Formula & Space group & Theory & Remark & ΔE$_{mix}$ vs. I$\bar{4}$ Ag$_2$GaAlO$_4$ and I$\bar{4}$ Na$_2$GaAlO$_4$ [meV per atom] \\
\hline
NaAgGaAlO$_4$ & I$\bar{4}$ & MACE-MPA-0 (machine-learned potential) & doubtful: the cell and its end members may not have kept one structure & 0.701 \\